Simulation summary

We ran rVV10 on Nb2Sn3S10 [C2/m] (remark: without LO-TO splitting) and found that its highest Γ-point phonon frequency is 394 cm⁻¹.
When InCoS2 [R-3m] (on the lattice of AuCoS2) is calculated with DFT (PBEsol), the average nearest-neighbor distance is 2.226 Å and the mean bond length between the In site and its 2 nearest neighbours is 2.397 Å.